DFT results

formula  symmetry  method  net magnetic moment μ [Bohr magnetons per atom]
ScSbO4  I4_1md  r2SCAN+rVV10  0.00
AlTa3N4  P6_3/mmc  DFT (PBEsol)  0.00
YB3C3  P6322  hybrid DFT (HSE06)  0.00
soda niter (NaNO3)  -  r2SCAN+rVV10  0.00